Simulation summary

Task: estimate the r²SCAN on HSE06 geometries result for the point defect Auᵢ in α-quartz silica (P3₂21, trigonal) (charge +2, spin 1/2, about C2 symmetry, nucleus: O with 2 Si at 1.57 to 1.64 Å, 4.17 Å from the atom with the most spin, mean of 2 alike) (remark: in a test radical the isotropic part was over 25% off the all-electron value).
Answer: isotropic ¹⁷O hyperfine coupling a -1.15 MHz and axial ¹⁷O hyperfine coupling b (A∥ = a + 2b) -1.75 MHz

Task: estimate the r²SCAN on HSE06 geometries result for the F_O–V_O pair in sapphire (aluminum oxide) (charge 0, spin 1/2, about C1 symmetry, nucleus: O with 4 Al at 1.85 to 2.01 Å, 3.06 Å from the atom with the most spin) (remark: in a test radical the isotropic part was over 25% off the all-electron value).
Answer: isotropic ¹⁷O hyperfine coupling a -41.2 MHz and axial ¹⁷O hyperfine coupling b (A∥ = a + 2b) -5.44 MHz

Task: estimate the r²SCAN on HSE06 geometries result for the Oᵢ–Oᵢ pair in monoclinic hafnia (charge +1, spin 1/2, about C1 symmetry, nucleus: O with 3 Hf at 2.07 to 2.13 Å and 1 O at 2.20 Å, 2.2 Å from the atom with the most spin) (remark: in a test radical the isotropic part was over 25% off the all-electron value).
Answer: isotropic ¹⁷O hyperfine coupling a -39.3 MHz and axial ¹⁷O hyperfine coupling b (A∥ = a + 2b) -31.9 MHz

Q: What does r²SCAN on HSE06 geometries give for the point defect Nᵢ in monoclinic IGZO (InGaZnO₄) (P2/m, monoclinic) (Ga and Zn ordered in rows, charge +1, spin 1, about Cs symmetry, nucleus: O with 1 N at 1.24 Å, 1 Ga at 2.11 Å and 1 In at 2.31 Å, 1.24 Å from the atom with the most spin) (remark: this charge is never the stable one; in a test radical the isotropic part was over 25% off the all-electron value)?
A: The isotropic ¹⁷O hyperfine coupling a is -36.1 MHz and the axial ¹⁷O hyperfine coupling b (A∥ = a + 2b) is 24.9 MHz.